Computed values

Pd6Bi (R-3m) was studied in r²SCAN, where its V/N equals 16 Å3/atom.
Within r²SCAN+rVV10, Y2ScSb2 (P4/mbm) (remark: metallic, and in good metals electrons carry most of the heat) is found to have a bulk-to-shear modulus ratio of 1.51, a longitudinal speed of sound of 4.80 km s⁻¹, a shear sound velocity of 2.85 km s⁻¹, a mean sound speed of 3.15 km s⁻¹, a Debye temperature θ_D of 315 K and a lower limit of lattice thermal conductivity of 0.66 W m-1 K-1.